Computed values

Q: What does AM05 give for Pb$_{4}$SeTe$_{3}$ (Cmmm)?
A: The mean atomic volume is 32.4 Å³ per atom.

Task: estimate the PBEsol+DMFT result for MoAs$_{2}$ (molybdenum diarsenide) (P2$_{1}$).
Answer: theoretical energy gap 0.00 eV
Measurements on MoAs2 (C2/m) find a band gap of 0 eV (a metal, no gap).

Q: What does HSE06 give for Ag$_{4}$Ga$_{4}$Se$_{3}$S$_{5}$ (P1)?
A: The hole effective mass m$_{h}$* harmonically averaged over directions is 0.484 mₑ and the enthalpy of mixing ΔH$_{mix}$ from the Pna21 end members AgGaS$_{2}$ and AgGaSe$_{2}$ is 5.748 meV per atom.

Task: estimate the HSE06 result for Ba$_{3}$TaN$_{3}$ (Cmcm).
Answer: hole effective mass m$_{h}$* harmonically averaged over directions 1.307 mₑ

Task: estimate the HISS result for an ultrathin sheet of Hf$_{2}$VS$_{4}$Te$_{2}$ (C2/m) (1 monolayer).
Answer: largest local magnetic moment (spin contribution) 1.833 Bohr magnetons

Q: What does r2SCAN give for a neutral vanadium vacancy ($\mathrm{Vac_{V}}$) (next to 8 Pd and 4 V) in V$_{3}$Pd$_{5}$ (Cmmm) (simulation box of 32 atoms) (remark: doubtful: the cells may be in different spin or electronic states, so their differences needn't come from the stated change)?
A: The D(E) averaged from about 0.4 eV below to about 0.4 eV above E$_{F}$ is 0.946 states/eV per atom and the total magnetic moment per cell is 18.8 Bohr magnetons.

Q: What does r2SCAN+SOC give for the (11-20) surface of Y3AuZn2 (P-3m1) (5.0 Å film)?
A: The WF is 3.46 eV.

Q: What does r2SCAN give for a neutral Ge vacancy (site 2 of 5) in SnGe7 (C2/m) (32-atom cell, Ge-rich)?
A: The formation enthalpy is 2.15 eV.

Task: estimate the GAM result for Y$_{2}$FePt$_{3}$Ge$_{4}$ (P-4m2).
Answer: D(E) averaged from about 0.4 eV below to about 0.4 eV above E$_{F}$ 0.557 states/eV per atom

Task: estimate the EV93 result for the (100) surface of Pb4SnSSe4 (I4/m) (14.3 Å film).
Answer: ionization potential 3.93 eV

Q: What does r2SCAN+SOC give for Zr2Pt2Ga (C2/c)?
A: The D(E) averaged from about 0.2 eV below to about 0.2 eV above E$_{F}$ is 0.731 states/eV per atom.

Task: estimate the HSE06 result for a (100)-oriented surface of alpha-HoSF (3.7-Å-thick slab).
Answer: total magnetic moment per atom 1.33 μ_B/atom

Task: estimate the r2SCAN+rVV10+SOC result for a neutral Sn vacancy ($\mathrm{V_{Sn}}$) (9-fold site) in Ta$_{4}$Ni$_{5}$Sn$_{5}$ (I-4) (supercell size: 28 atoms, reference: pure elements) (remark: doubtful: it includes the strain energy of another functional's geometry).
Answer: formation enthalpy 5.06 eV

Q: What does PBEsol give for a (11-20)-oriented surface of Mg$_{2}$Cd$_{3}$Se$_{3}$Te$_{2}$ (R3m) (8.8-Å-thick slab)?
A: The ionization potential is 5.65 eV.

Q: What does r2SCAN give for a (110)-oriented surface of LuCrO$_{4}$ (I4$_{1}$/amd) (7.4-Å-thick slab)?
A: The WF is 5.20 eV.

Q: What does HSE06 give for Ca-site Cr ($\mathrm{Cr_{Ca}}$) in CaCu$_{2}$O$_{3}$ (Pmmn) (1 in every 8 substituted) (remark: doubtful: the cells may be in different spin or electronic states, so their differences needn't come from the stated change)?
A: The D(E) averaged from about 0.4 eV below to about 0.4 eV above E$_{F}$ is 0.059 states/eV per atom.